* tetragonal VWRu (space group P4/nmm): PBEsol volume 14 Å³/atom
* CmCdO2 (space group P4/mmm): HSEsol largest spin moment on one atom 6.506 μB
* rhombohedral BaMg2P2O8 (space group R-3): r2SCAN energy of formation -3.0 eV/atom
* monoclinic NaH4AsO5 (space group P21/m), Sn-on-As substitution (Sn_As), 1 out of 4: TASK net spin moment of the cell 1 μB, largest spin moment on one atom 0.809 μB
* rhombohedral PbTl2OsO6 (space group R-3): PBEsol lattice constant a 6.129 Å, lattice constant c 13.72 Å
* tetragonal Sc2Ni4GaGe3 (space group P-4m2), Zn-on-Ge substitution (Zn_Ge) (4-fold site), 1 out of 12: PBEsol density of states within about 0.4 eV of the Fermi level 0.652 states/eV per atom
* (100)-oriented orthorhombic Cr2NiB2 surface (space group Immm), film 10.6 angstroms in thickness: HISS work function 4.3 eV
* hexagonal LaY2In6 (space group P6/mmm): PET-OMAD-S (machine-learned potential) lowest optical phonon at the zone centre (negative if imaginary) 39.42 cm⁻¹
* orthorhombic Ag5AuGe2 (space group Amm2): PBEsol mean distance from Au to its 12 nearest neighbours 2.878 Å
* ZrTi3Au4 (space group P4mm), neutral Ti vacancy (next to 6 Au, 6 Ti and 2 Zr), 32-atom cell, from the pure elements: SevenNet-0 (machine-learned potential) defect formation energy 1.6 eV
* tetragonal LaAuZn2In (space group I-4m2): PBEsol energy of formation -0.5 eV/atom
* tetragonal Ti3Al (space group I4/mmm): PBEsol density of states within about 0.4 eV of the Fermi level 1.084 states/eV per atom
* monoclinic ordered Al0.25In0.75Se (space group Cm): r2SCAN+D3(BJ) hole mass (harmonic mean over directions) 0.304 m_e, shear modulus (Hill average) 15.71 GPa, Young's modulus (Hill average) 39.56 GPa, energy of mixing from InSe and AlSe in the R3m structure 2.58 meV/atom, Poisson's ratio (Hill average) 0.259
* trigonal Co7Ni2 (space group P-31m), neutral Ni vacancy (V_Ni), 27-atom host supercell, Ni-rich regime: r2SCAN+rVV10 defect formation energy 1.8 eV
* (001)-oriented orthorhombic PbSnSe2 surface (space group Cmmm), film 15.1 angstroms in thickness: HISS ionization energy 4.4 eV
* (110)-oriented tetragonal B2PAs surface (space group I-42d), film 11.5 angstroms in thickness: PBEsol+D3(BJ) (remark: doubtful: it includes the strain energy of another functional's geometry) surface energy 2.4 J/m2
* orthorhombic Fe3Ga2Ge4 (space group Cmcm): PBEsol density of states within about 0.4 eV of the Fermi level 0.486 states/eV per atom, spin polarisation near the Fermi level 3.85 %, largest spin moment on one atom 0.145 μB
* triclinic GaInSbAs (space group P1): PBEsol lattice constant a 4.279 Å, lattice constant b 4.321 Å, lattice constant c 6.143 Å, density 5.573 g/cm³, mean distance to the nearest neighbour 2.582 Å, mean distance from In to its 4 nearest neighbours 2.711 Å
* wurtzite-stannite Cu2HgSiS4, Cr-on-Hg substitution (Cr_Hg), 1 out of 4: r2SCAN lattice constant a 7.625 Å, lattice constant b 6.374 Å, lattice constant c 6.247 Å, mean distance from the doped site to its 4 nearest neighbours 2.431 Å, change in volume per atom -1.237 %
* monoclinic PbSiCSn (space group C2): PBEsol (remark: doubtful: it relaxed to a cell whose proportions differ from the given one's by over 8%) density of states within about 0.4 eV of the Fermi level 0.221 states/eV per atom
* V, (111)-cut slab, approx. thickness 8 Å, W instead of the outermost V: LDA work function 4.4 eV
* SrAgAl6 (space group P4/mmm), neutral Sr vacancy, 32-atom cell, from the pure elements: rSCAN (remark: doubtful: it includes the strain energy of another functional's geometry) defect formation energy 3.0 eV
* (001)-oriented tetragonal Y4Ga2N surface (space group I4/mmm), film 22.3 angstroms in thickness: r2SCAN work function 2.8 eV
* (110)-oriented monoclinic W5Mo surface (space group C2/m), film 6.0 angstroms in thickness: EAM (force field) surface energy 3.0 J/m2